Computed values

r2SCAN predicts that Al2ZrN3 in P3m1 has a density ρ of 4.70 g/cc, an energy relative to competing phases of 34 meV/atom, an E$_{coh}$ of 6.24 eV per atom and an electronic density of states at the Fermi level N(E$_F$) of 0.10 per eV per atom.
r2SCAN+rVV10 predicts that scandium sesquitelluride in No. 162 has a density ρ of 5.25 g/cc and an E$_{coh}$ of 4.59 eV per atom. As measured, Sc2Te3 (hexagonal) has a density of 5.29 g/cm³ (298 K). As measured, Sc2Te3 (phase not stated) has a cohesive energy of 4.38 eV per atom (heats of formation).
r2SCAN predicts that RbNdTa$_2$O$_6$ in No. 166 has a density ρ of 7.38 g/cc, an energy relative to competing phases of 317 meV/atom and an electronic density of states at the Fermi level N(E$_F$) of 0.16 per eV per atom.
r2SCAN predicts that Ba2MoN2 in P-6 has a density ρ of 4.90 g/cc, an energy relative to competing phases of 247 meV/atom and an E$_{coh}$ of 4.48 eV per atom.
r2SCAN gives Y$_5$N$_4$ in No. 12 a density ρ of 5.55 g/cc, an energy relative to competing phases of 11 meV/atom, an E$_{coh}$ of 6.15 eV per atom and an electronic density of states at the Fermi level N(E$_F$) of 0.18 per eV per atom.
r2SCAN gives Li$_5$Al$_2$CrNb$_2$O$_{10}$ in No. 166 a density ρ of 4.61 g/cc, an energy relative to competing phases of 9 meV/atom and an E$_{coh}$ of 5.70 eV per atom.
r2SCAN predicts that Sc$_7$N in No. 166 (remark: the magnetic order is undecided) has a magnetic moment of 0.00 μB/atom.
HSE06 predicts that MnAl$_4$O$_8$ in No. 14 has a computed E$_g$ (direct) of 2.90 eV, a density ρ of 4.33 g/cc and an energy relative to competing phases of 30 meV/atom.
r2SCAN gives Zr$_2$Co$_2$NiCuAl$_2$ in No. 115 (no spin) an atomic volume of 14.1 Å³/atom.
r2SCAN gives CuZr2O5 in Cmmm a maximum local magnetic moment of 0.50 μ_B, a saturation magnetization of 0.00 T and an energy of the lowest non-ferromagnetic order relative to the ferromagnetic state of -103 meV per magnetic atom.
r2SCAN gives Ga2HfTaN5 in Pm a ΔE$_f$ of -1.06 eV per atom.
r2SCAN gives MgV2O5 in Cmcm a magnetic moment of 0.00 μB/atom.
r2SCAN+rVV10 gives Ca5TeS4 in R-3m a density ρ of 3.09 g/cc, an energy relative to competing phases of 33 meV/atom and an E$_{coh}$ of 4.93 eV per atom.
r2SCAN+rVV10 gives Pd2Se3 in C2/c (no spin) an atomic volume of 20.1 Å³/atom.
r2SCAN+D4 predicts that Sb2Se2S in R-3m has a magnetic moment of 0.00 μB/atom.
r2SCAN+rVV10 gives MnRh$_2$S$_4$ in No. 227 an atomic volume of 17.7 Å³/atom.
r2SCAN+U gives Cu$_6$FeSbO$_8$ in No. 12 a maximum local magnetic moment of 4.00 μ_B, a saturation magnetization of 0.00 T and an energy of the lowest non-ferromagnetic order relative to the ferromagnetic state of -5 meV per magnetic atom.
r2SCAN+rVV10 predicts that NbAsS5 in C2/m has a density ρ of 3.52 g/cc, an energy relative to competing phases of 135 meV/atom and an E$_{coh}$ of 4.09 eV per atom.
r2SCAN predicts that BaSrYTaO6 in R3 has a ΔE$_f$ of -3.46 eV per atom.
r2SCAN predicts that Ti$_7$Ge in No. 40 has an atomic volume of 16.9 Å³/atom.
r2SCAN+U predicts that CoGa$_2$O$_5$ in No. 2 has a maximum local magnetic moment of 0.95 μ_B, a saturation magnetization of 0.00 T and an energy of the lowest non-ferromagnetic order relative to the ferromagnetic state of -7 meV per magnetic atom.
r2SCAN gives AlV$_3$S$_6$ in No. 2 (remark: the magnetic order is undecided) a magnetic moment of 0.60 μB/atom.
r2SCAN predicts that V2MnC in P63/mmc, No. 194 has an atomic volume of 12.0 Å³/atom.
r2SCAN gives Ti$_2$Zn$_3$Si in No. 12 (remark: the magnetic order is undecided) a maximum local magnetic moment of 0.27 μ_B, a saturation magnetization of 0.00 T, a magnitude of the spin polarization at the Fermi level of 0.00 % and an energy of the lowest non-ferromagnetic order relative to the ferromagnetic state of -2 meV per magnetic atom.
r2SCAN gives TaV$_2$In in No. 131 a magnetic moment of 0.00 μB/atom.
r2SCAN+U+rVV10 gives TiO(SO$_3$) in No. 166 a density ρ of 2.74 g/cc and an energy relative to competing phases of 293 meV/atom.
r2SCAN gives La$_2$SiO$_4$ in No. 6 a magnetic moment of 0.00 μB/atom.
r2SCAN predicts that K$_2$Gd$_3$YCl$_8$ in No. 2 has a ΔE$_f$ of -2.17 eV per atom.
r2SCAN+rVV10 predicts that Ru$_3$Bi$_5$ in No. 166 has an atomic volume of 27.7 Å³/atom.
r2SCAN gives CoBe3 in Fm-3m a G-modulus of 93 GPa and an elastic modulus (E) of 233 GPa.
r2SCAN predicts that Ba$_6$Nb$_3$Mo$_4$O$_{21}$ in No. 148 has a ΔE$_f$ of -2.84 eV per atom.
r2SCAN gives BaMg$_2$In$_2$N$_4$ in No. 83 a density ρ of 5.68 g/cc, an energy relative to competing phases of 24 meV/atom and an E$_{coh}$ of 3.85 eV per atom.